DFT results

With r²SCAN, we obtain for a substitutional Cl atom (Cl_C) in carbon [#227] a dNN(Cl–C) at q = +2 of 1.74 Å, a Δr(Cl) from the lattice site, q = +2 of 0.15 Å, a dNN(Cl–C) at q = +1 of 1.74 Å, a Δr(Cl) from the lattice site, q = +1 of 0.31 Å, a dNN(Cl–C) at q = 0 of 1.73 Å and a Δr(Cl) from the lattice site, q = 0 of 0.33 Å.